| Compound | Symmetry | Theory | B_0 [GPa] |
|---|---|---|---|
| Ta₂W₃Re₂ | I4/mmm | r²SCAN | 305 |
| Ho₂HgPb₃ | Amm2 | r²SCAN | 58 |
| BaZr₄S₈ | R3̄m | r²SCAN | 41 |
| NiCoS₄ | P2₁/c | r²SCAN | 104 |